Calculated properties

We ran HISS on ordered Si0.75Ge0.25O2 (P-4) (remark: doubtful: it includes the strain energy of another functional's geometry) and found that its ΔE_mix vs. I-42d SiO2 and I-42d GeO2 is 8.500 meV atom⁻¹.